DB_In (back bonds to 2 P + 1 O) near the Al₂O₃/InP interface on the In-terminated (001) face of InP, 0.5 Å into the InP from interface 1, the upper cation-terminated (001) face of InP against Al2O3, total charge 0, reaction: In• + HCl → In-Cl + H by HSE (remark: one path at one site in one model; the released atom ends up bonded, not free; a higher saddle may be missing; not checked against measurements) => energy of the transition state relative to the neutral dangling bond alone and HCl in the gas 0.71 eV